## YLuO4 in Cm, (010) face, 3.6 Å thin film
HSEsol+SOC results
calculated E_gap: 4.06 eV